Calculated properties

We ran a mean-field microkinetic model on optB88-vdW//rev-vdW-DF2 (worse than guessing on published processes) on plasma-free ALD of Ru on Ru(0001) with Ru(CH2=CHCH=CH2)(C6H5C2H5) dosed first and NH<sub>3</sub> second (doses: 10 Pa for 2 s then 100 Pa for 10 s, with 5 s purges, PhEt: ethylbenzene) (remark: this model missed its lab check; the precursor already loosens a ligand as it lands; the model has no sink for the precursor's carbon, so any that stays limits growth; no growth of Ru, with solid C favoured; that may be false, as this functional puts deposition too far uphill; may be a numerical spike) and found that its net number of Ru atoms deposited per unit area per cycle at 300 °C is 0.00 atoms/nm².